First-principles data

crystal, system, functional, remark, increase in resistance-area product over the clean boundary [fΩ m²], ASR (area-specific resistance) [fΩ m²], mean electron reflectivity [%], area-normalized Landauer conductance [×10¹⁵ S/m²]
O at the Σ3(111)[1-10] symmetric tilt CTB of fcc Ir, "replacing Ir, 3.12 solute atoms per nm²", LAK + Landauer transport, the same calculation in r2SCAN missed its lab check on pure metals' clean boundaries; may not be converged, 0.307, 0.406, 43.0, 1.058